Na migration by the interstitial mechanism in Ta4N3 (I4/mmm) (vacancy-ordered rock-salt structure) was studied in r2SCAN, where its QTAIM (Bader) net atomic charge of Na at the saddle point equals 0.71 e, its m_Na at the TS equals 0 Bohr magnetons, its transition-state relaxation volume equals 18.7 Å3, its d_min(Na-N) at the TS equals 1.96 Å and its d_min(Na-Ta) at the TS equals 2.29 Å.